| compound | symmetry | system | method | remark | work function φ [eV] |
|---|---|---|---|---|---|
| PtV₂ | Fmmm, No. 69 | (001) face, film 11.7 angstroms in thickness | PBEsol | - | 4.97 |
| AlZn₂PdY₄ | - | (101̄0)-oriented film, thickness ≈ 7 Å, indexed as {211} in the underlying cubic cell, Ga substituted for the outermost Al | r2SCAN | - | 3.19 |
| Ga₂Ag₃ | - | (0001)-oriented film, thickness ≈ 11 Å, Sn substituted for the outermost Ga | TM | doubtful: the cells may differ in a second way, such as a distortion that only some of them made, so their differences needn't come from the stated change | 4.26 |
| Pt₂RuSc₃ | P4/mmm, No. 123 | (110) face, film 9.3 angstroms in thickness | HSEsol | - | 3.96 |
| PtHf₆Te₂ | P6̄2m, No. 189 | (101̄0) face, film 19.8 angstroms in thickness | PBEsol | - | 3.87 |
| Cu₂YSi₂ | - | (100)-oriented film, thickness t ≈ 8 Å | HSE06 | - | 4.19 |
| LaFeSi2 | Cmcm | (001) surface, 4.0 Å film | HSE12s | doubtful | 3.59 |
| CrRu2 | C2/m | (001) surface, 12.0 Å film | LDA | - | 4.96 |